Calculated properties

MACE-MPA-0 (machine-learned potential) gives Ga2InScO6 (P-3m1) a K_0 of 166 GPa.
MACE-MPA-0 (machine-learned potential) gives Al4PN3 (P-43m) a K_0 of 153 GPa.
PET-MAD-S 1.6 (machine-learned potential) predicts that dhcp Al (started as P63/mmc) has a K_0 of 86 GPa. Experiment gives Al (Fm-3m) a bulk modulus of 70 GPa (approximate).
PBEsol gives Al2GaLuO6 (Cm) a K_0 of 120 GPa.
PBE predicts that ordered Ta0.5Nb0.5P (P-6m2) has a K_0 of 193 GPa.
PET-OMat-S (machine-learned potential) predicts that fcc Fe (Fm-3m) (remark: not the ground state) has a K_0 of 106 GPa. Experimentally, it has a bulk modulus of 127 GPa (fcc, zero-pressure value from linear pressure fit, synchrotron X-ray diffraction).
SevenNet-l3i5 (machine-learned potential) predicts that Ga3GdO6 (R3) has a K_0 of 153 GPa.
MACE-MPA-0 (machine-learned potential) predicts that GaIn2Sb3 (P3m1) has a K_0 of 43 GPa.
r2SCAN+rVV10 predicts that hcp Ni (P63/mmc) has a K_0 of 220 GPa. Experimentally, Ni (fcc, Fm-3m) has a bulk modulus of 190 GPa.
PBEsol predicts that LiMnAs (P4/nmm) has a K_0 of 45 GPa.
LDA predicts that InS (P63/mmc) (on the lattice of InSe) has a K_0 of 10 GPa.
GFN1-xTB (tight binding) predicts that zinc-blende AlP has a K_0 of 69 GPa. Experiment gives it a bulk modulus of 95 GPa.
PBEsol gives ThIr (Cmcm) a K_0 of 148 GPa.
MACE-MPA-0 (machine-learned potential) gives NbPbBaKO6 (F-43m) a K_0 of 126 GPa.
PET-OMAD-S (machine-learned potential) predicts that Al5B2P7 (R3m) has a K_0 of 95 GPa.
PET-OMat-S (machine-learned potential) predicts that LiCo4Au2Cd (Pmmm) has a K_0 of 114 GPa.